* tetragonal BaTiO₃(100) covered by δ-NbN(100): r²SCAN+rVV10 with HSE06 band edges (remark: this method failed a lab check: a barrier's change between two metals on one substrate) electron barrier height 0.0499 eV, hole barrier height 3.23 eV